{"compound": "ordered Rb0.2K0.8F", "space_group": "#12", "method": "HSE06 hybrid DFT", "remark": "doubtful", "harmonic average of the effective mass of holes over crystal directions [m₀]": 3.011}
{"compound": "BaCaTe2", "space_group": "R-3m", "method": "B3PW91", "calculated electronic band gap [eV]": 2.61}
{"compound": "Bi2GeSb2Te7", "space_group": "P-3m1", "method": "rVV10", "lowest q = 0 optical phonon frequency ν_opt (minus sign if imaginary) [cm-1]": 14.90}
{"compound": "D023 InPd3", "system": "+1% strain applied along the [001] axis", "method": "r2SCAN meta-GGA", "remark": "without LO-TO splitting", "highest-frequency Γ mode without LO–TO splitting [cm-1]": 198}
{"compound": "MoW3", "space_group": "P2/m", "method": "r2SCAN+D3(BJ)-ATM", "average volume per atom [A^3/atom]": 15.8}
{"compound": "Zn2HgS3", "space_group": "#160", "method": "DFT (PBEsol)", "harmonic average of the effective mass of holes over crystal directions [m₀]": 0.309, "Hill shear modulus [GPa]": 25.21, "Hill-averaged Young's modulus [GPa]": 67.51, "elastic constant C11 [GPa]": 100.1, "elastic constant C12 [GPa]": 51.85}
{"compound": "ordered Cs0.5K0.5TlO", "space_group": "#8", "method": "DFT (PBEsol)", "static dielectric constant": 10.8}
{"compound": "Sr4Pd4SbAs3", "space_group": "Imm2", "method": "optB88-vdW", "remark": "doubtful", "mean density of states in a window of roughly ±0.4 eV centred on EF [states/eV per atom]": 0.676}
{"compound": "Lu2SrS4", "space_group": "#227", "method": "SOGGA", "ΔHf [eV atom⁻¹]": -1.97}
{"compound": "Sn2ZnMnO6", "space_group": "#146", "method": "MACE-MPA-0 (machine-learned potential)", "lowest q = 0 optical phonon frequency ν_opt (minus sign if imaginary) [cm-1]": 103.4}
{"compound": "Sr6GeO8", "space_group": "#225", "method": "r2SCAN meta-GGA", "lattice parameter a [angstrom]": 10.04, "D_calc [g cm⁻³]": 4.771, "mean nearest-neighbour distance [angstrom]": 2.272}
{"compound": "Hg2LiBSe4", "space_group": "#82", "system": "(001) in-plane biaxial strain of +3%, no out-of-plane cell relaxation", "method": "r2SCAN+D3(BJ)-ATM", "remark": "doubtful", "mean clamped-ion dielectric constant": 8.915, "n_avg (long-wavelength limit, mean over directions)": 2.986}
{"compound": "Mg3Y3PtSi2", "space_group": "P-62m", "method": "PET-OMat-S (machine-learned potential)", "lowest q = 0 optical phonon frequency ν_opt (minus sign if imaginary) [cm-1]": 101.5}
{"compound": "Sn2CaSe3", "space_group": "#71", "system": "sheared by +1.5% between the [001] and [010] axes", "method": "DFT (PBEsol)", "remark": "without LO-TO splitting", "highest-frequency Γ mode without LO–TO splitting [cm-1]": 186}
{"compound": "Ru2Cr", "space_group": "#139", "method": "DFT (PBEsol)", "ΔHf [eV atom⁻¹]": 0.14}
{"compound": "B2 rhodium aluminide", "method": "r2SCAN+SOC", "mean density of states in a window of roughly ±0.2 eV centred on EF [states/eV per atom]": 0.249}
{"compound": "Cd3Hg2Se5", "space_group": "R3m", "method": "HSE06 hybrid DFT", "calculated electronic band gap [eV]": 0.56}
{"compound": "ordered Cs1.5Rb0.5PdTeSe", "space_group": "#1", "method": "r2SCAN+rVV10", "remark": "doubtful: it includes the strain energy of another functional's geometry", "ΔHf [eV atom⁻¹]": -1.00}
{"compound": "Cu3Ir2Mo3", "space_group": "#38", "method": "r2SCAN-L", "mean density of states in a window of roughly ±0.2 eV centred on EF [states/eV per atom]": 1.007}
{"compound": "In3BP4", "space_group": "#25", "method": "PET-MAD-S 1.6 (machine-learned potential)", "Hill shear modulus [GPa]": 40.72, "Hill-averaged Young's modulus [GPa]": 103.9, "ν_VRH": 0.276, "speed of sound (longitudinal, polycrystalline) [km s⁻¹]": 5.341, "aggregate shear-wave velocity VS [km s⁻¹]": 2.969, "ΘD (elastic) [K]": 353.9}
{"compound": "LaAuCu2", "space_group": "R3m", "method": "SevenNet-0 (machine-learned potential)", "Hill shear modulus [GPa]": 23.28, "Hill-averaged Young's modulus [GPa]": 63.85, "elastic constant C11 [GPa]": 127.9, "elastic constant C12 [GPa]": 75.20, "elastic constant C13 [GPa]": 61.47, "elastic constant C33 [GPa]": 103.0}
{"compound": "ordered Sc0.75In0.25N", "space_group": "#47", "system": "(010) in-plane biaxial strain of +2.4%, no out-of-plane cell relaxation", "method": "DFT (PBEsol)", "remark": "without LO-TO splitting", "highest-frequency Γ mode without LO–TO splitting [cm-1]": 549}
{"compound": "K3ClBr2", "space_group": "#164", "system": "pressure: 1.5 GPa", "method": "r2SCAN+D4", "remark": "without LO-TO splitting", "highest-frequency Γ mode without LO–TO splitting [cm-1]": 187}
{"compound": "IrTaSi", "space_group": "#216", "method": "WC", "ΔHf [eV atom⁻¹]": -0.72}